compound; symmetry; system; method; remark; result
cassiterite (stannic oxide); -; zinc substitutional on tin, charge 0, spin 1, about C2v symmetry, nucleus: O with 2 Sn at 2.14 to 2.16 Å and 1 Zn at 2.32 Å, with the most spin, mean of 2 alike; r2SCAN on HSE06 geometries; a lower, rearranged state exists; "¹⁷O CQ -12.1 MHz; N↑ − N↓ in the atom's Voronoi cell 0.826 electrons"
amorphous multicomponent oxide with In, Ga and Zn cations in a mole ratio of 5:1:6; -; In atom (bonded to 5 O at 2.07 to 2.23 Å), defect-free, quenched sample 6; LAK on r2SCAN geometries; "such values missed their lab check, which had only other elements; a learned potential made the glass; the sign means little, as η is near 1"; ¹¹⁵In NMR quadrupolar coupling parameter C_Q 276 MHz
TiN(111) surface with every next-layer N site occupied by NH; -; reaction N-H* + TiI4 → N-TiI3* + HI (first ligand exchange), 0.93 nm² cell; r2SCAN+rVV10; "this method missed its lab check on barriers; a higher saddle may lie on the way; crowded by its periodic images; no saddle was found"; activation energy from the start of the reaction path 1.10 eV
clean m-ZrO2(-111); -; F atom (bonded to C, and to Zr of the surface) of intact adsorbed CHF3, coverage 0.75 per nm²; PBEsol ΔSCF on r2SCAN+rVV10 geometries; not checked against measurements; F 1s binding energy minus that of F bonded to C in gaseous CHF3 -0.91 eV
the reaction SiCH3* → CH3* + Si* on Si/Ti-terminated Ti5Si3(0001); -; -; RPBE//rev-vdW-DF2; "not checked against measurements; the program warned about an electronic state"; reaction energy at infinite separation of the adsorbed species -0.33 eV
interstitial O near the orthorhombic Hf0.5Zr0.5O2(100)/amorphous SiO2 interface; -; 3.0 Å into the orthorhombic Hf0.5Zr0.5O2 from interface 2, bonded to 1 Hf + 2 Zr at charge +1, bonded to 1 Hf + 2 Zr at charge -2; HSE06; "one site in one model; the defect moves or rebonds away from this site"; "net spin polarization N↑ − N↓ in charge state 0 0.00 μB; nearest-neighbour distance of the O atom (O–Zr), q = 0 2.028 Å; intrinsic atomic orbital charge, O atom, q = 0 -0.79 e"
monoclinic HfO2(001) hydroxylated to 7.6 bridging OH/nm²; -; "reaction O-H* + O-AlMe(OiPr)* → (O)2Al(OiPr)* + CH4 (later ligand exchange; following O-H* + AlMe2(OiPr) → O-AlMe(OiPr)* + CH4; the grafted Al is bonded to two O and one OH of the surface), 1.06 nm² cell"; r2SCAN+rVV10; -; "ΔE_ZPE for the activation barrier -0.11 eV; zero-point correction to the reaction energy to the separated products -0.03 eV"
amorphous In-Zn oxide (In:Zn = 1:5); -; "O atom (bonded to 1 In and 3 Zn; 3.30 Å from the defect) at an O vacancy holding one H (charge -1; as H on metal; the missing O was bonded to 2 In and 1 Zn; nearest metals In at 1.7 Å, Zn at 1.8 Å, In at 2.6 Å, Zn at 2.8 Å and In at 3.0 Å)"; r²SCAN; "such values missed their lab check; a learned potential made the glass; it may ionize in a larger cell; metals trap two of the electrons, and in HSE06 such forms are almost never as stable as charge +1"; "¹⁷O NMR quadrupolar coupling parameter C_Q 2.72 MHz; η (EFG) 0.21"
corundum (aluminum oxide); -; osmium substitutional on aluminum, charge +1, spin 1, about C1 symmetry, nucleus: Al with 6 O at 1.85 to 1.97 Å, 3.3 Å from the atom with the most spin; r2SCAN on HSE06 geometries; "not fully relaxed; the isotropic part lacks core polarization"; "a_iso(²⁷Al) 8.42 MHz; ²⁷Al anisotropic hyperfine constant b (A∥ = a + 2b) 1.12 MHz"
perovskite BaZrO3 with 1 Nb for Zr and 1 N for O in 8 formula units; -; lowest arrangement found, stress-free, space group P4, pseudocubic axes a ≤ b ≤ c; PBEsol; not checked against measurements; "unit cell parameter a 4.157 Å; b-axis lattice constant 4.157 Å; c 4.197 Å; volume per formula unit 72.50 Å³; mean angle subtended at a shared anion by adjacent octahedral cations 173.2 deg"
SiMe3(NMe2) adsorbed on graphite(0001); -; coverage 0.77 per nm², intact; r2SCAN+rVV10; -; shortest nonbonded H···C distance between adsorbate H and surface C 2.72 Å
zinc-blende GaAs; F-43m; Si on As's site next to a vacancy of Ga, charge -1, spin 1/2, about Cs symmetry, nucleus: Ga with 4 As at 2.45 to 2.48 Å, 6.04 Å from the atom with the most spin, mean of 2 alike; PBEsol on HSE06 geometries; "this charge is never the stable one; not a gapped ground state in this method"; N↑ − N↓ in the atom's Voronoi cell 0.012 electrons
hydrolysis by water of the Si-Si bond of SiH3-SiH3 in aqueous solution (cluster model of silicon); -; 6 further explicit waters, in pure water, associative path; ωB97M-V/SMD//B3LYP-D4; this method missed its lab check; "electronic energy of the reactant complex relative to the isolated reactants -14.9 kJ mol⁻¹; electronic energy change from the isolated reactants to the first TS (silicon–oxygen bond formation and 2 hydrogen transfers) 67.4 kJ mol⁻¹; electronic energy ΔE of the first intermediate (an adduct) with the separated reactants as zero 59.9 kJ mol⁻¹; relative electronic energy of TS2 (Si–Si scission, separated reactants = 0) 72.7 kJ mol⁻¹; electronic energy of IM2 (bond cleaved, new group attached to the centre) with respect to the isolated reactants 66.1 kJ mol⁻¹; E_elec(TS3, H transfer) − ΣE_elec(isolated reactants) 69.7 kJ mol⁻¹"
amorphous In-Ga-Zn oxide (In:Ga:Zn = 1:3:6); -; "Zn atom (neighbours O at 1.94, 1.96, 2.03 and 2.08 Å; nearest metal Zn at 2.90 Å; 4.67 Å from the defect) at an O vacancy holding one H (charge 0; as H on metal; the missing O was bonded to 3 In and 1 Zn; nearest metals Zn at 2.3 Å, In at 2.3 Å, In at 2.3 Å, In at 2.6 Å and In at 3.0 Å)"; LAK on r2SCAN geometries; "not checked against measurements; a learned potential made the glass; it may ionize in a larger cell; the isotropic part lacks core polarization; this form is never the stable one in HSE06"; "Fermi contact term a_iso for ⁶⁷Zn 43.4 MHz; ⁶⁷Zn hyperfine coupling Axx (smallest-magnitude principal value) 42.2 MHz; intermediate-magnitude ⁶⁷Zn A-tensor principal component 42.7 MHz; ⁶⁷Zn HFC tensor principal value of greatest magnitude 45.5 MHz"
amorphous Ga-Zn oxide (Ga:Zn = 5:1); -; 102 O atoms, defect-free, quenched sample 7; LAK on r2SCAN geometries; "such values missed their lab check; a learned potential made the glass"; "absolute oxygen-17 quadrupolar coupling C_Q averaged over all oxygen atoms 4.90 MHz; average magnitude of C_Q(¹⁷O) for the 92 O atoms bonded to 3 metals 5.09 MHz; average magnitude of C_Q(¹⁷O) for the 9 O atoms bonded to 4 metals 3.02 MHz"
silicon carbodiimide nitride (Si2CN4); Aea2; zirconium substitutional on carbon, with the pure elements as reservoirs; HSE06; "a hybrid suits this metal reservoir poorly; not checked against measurements"; "defect formation enthalpy with the Fermi energy at midgap 0.03 eV; q minimizing the formation energy E_f(q) at EF = Eg/2 above the VBM 0.00 e; defect formation energy at the valence band maximum (q = +2) -2.25 eV; defect formation energy at the valence band maximum (q = +1) -1.59 eV; defect formation energy at the valence band maximum (q = 0) 0.03 eV"
oxidative attack of peracetic acid on the Ge–Si bond of Ge(OH)F2–SiH3 (a cluster mimicking SiGe) in aqueous medium; -; 3 further explicit waters, etchant at 1 mol/L, multistep oxidation; LC-ωPBE-D3(BJ)/SMD//B3LYP-D4; "this method missed its lab check; the change with temperature is unreliable; B3LYP-D4 and ωB97M-V disagree, so the saddle may be misplaced; ωB97M-V's barriers for Ge and SiGe are far above those from measured etch rates"; log10 k (Eyring, per bond, k in s⁻¹, 80 °C, 1 M etchant) 1.2
cristobalite-like germanium diselenide; I-42d; strontium substitutional on germanium; DD-RSH-CAM; a charge may not be stable; "(4+/2+) level relative to the valence band maximum 0.14 eV; (4+/2+) level's depth below the conduction band minimum 2.71 eV"
OH-terminated amorphous SiO2 (4.1 OH nm⁻²); -; "Si atom (in C2H8NSi; bonded to 2 H and N, and to O of the surface) of the adsorbed product of the step O-SiH2(NEt2)* → O-SiH2(NHEt)* + CH2=CH2 (earlier: SiH2(NEt2)2 binds at O-H and loses NEt2 as HNEt2), coverage 0.69 per nm²"; r2SCAN ΔSCF on r2SCAN+rVV10 geometries; "its lab check passed, but had no case like this; one small patch, and a learned potential made the glass; the surface is metastable, as it has a lower form; the product may have lower forms"; "binding energy Eb of the silicon 2p3/2 level with respect to the vacuum level of the surface without adsorbates (calibrated to one measured line) 107.54 eV; Si 2p3/2 binding energy shift relative to the substrate peak -1.32 eV; Si 2p3/2 XPS shift due to initial-state effects, measured from the substrate's own peak -1.38 eV; relaxation contribution to the Si 2p3/2 chemical shift with respect to the substrate peak 0.06 eV"
aqueous conversion of [Ce(C4H4O6)(OH)(H2O)5] (distorted pentagonal bipyramidal, doublet, ligand bound by 1 carboxyl O, protonated at alcohol O ×2) to [Ce(C4H4O6)(OH)(H2O)4] (dodecahedral, doublet, ligand bound by 1 alcohol OH and 2 carboxyl O, protonated at alcohol O and coordinated alcohol O); -; "balanced by liquid water; ligand, in any protonation state: L-tartrate"; LC-ωPBE-D3(BJ)/SMD//B3LYP-D4 with no outer waters; not checked against measurements; ΔG°(25 °C) -1.1 kJ mol⁻¹
Y-doped polar orthorhombic HfO2 (Pca2₁) with Y on 6.25% of cation sites and charge-compensating vacancies on 1.56% of O sites; -; clamped to the polar phase's (001) plane at +2% biaxial strain, in its own lowest orientation, one quasi-random Hf30Y2O63 cell; r2SCAN+rVV10; -; "average Bader charge of Y 2.24 e; average Bader charge of Hf 2.73 e; average Bader charge of O -1.37 e"
Al-doped polar orthorhombic HfO2 (Pca2₁) with Al on 12.5% of cation sites and charge-compensating vacancies on 3.12% of O sites; -; clamped to the polar phase's (111) plane at -2% biaxial strain, in its own lowest orientation, one quasi-random Hf28Al4O62 cell; r2SCAN+rVV10; "not checked against measurements; a more distorted form of the stress-free polar phase is lower"; total energy difference with respect to the Pca2_1 ferroelectric film 0.0 meV per formula unit
AlN(10-10), with one NH2 on each top Al and one H on each top N; -; recoil ejection of NH from the surface, kick along the outward normal to the group NH as a whole, which has 3 N-Al bonds to the surface and whose N lies 2.61 Å below the highest atom, 0.93 nm² cell at 0 K; r²SCAN; -; "mean d_N-Al to the surface prior to the kick 1.89 Å; pre-kick N-H bond length in the group 1.03 Å; Σq_Bader of the group before the kick -1.62 e; Bader charge on the kicked N atom before the kick -2.08 e; mean partial charge from Bader analysis on the aluminum attached to it before momentum transfer 2.40 e"
iridium dioxide (IrO2); P42/mnm; iodine interstitial, most stable site, I next to 3 O and 1 Ir, host Ir displaced off the lattice sites, I taken from HI with release of H2; r2SCAN+rVV10 on rescaled r2SCAN geometries; "not checked against measurements; the small cell strains the interstitial, raising its energy"; "energy of solution ΔE_sol (ZPE not included) 8.47 eV; dissolution energy with r2SCAN zero-point correction 8.51 eV"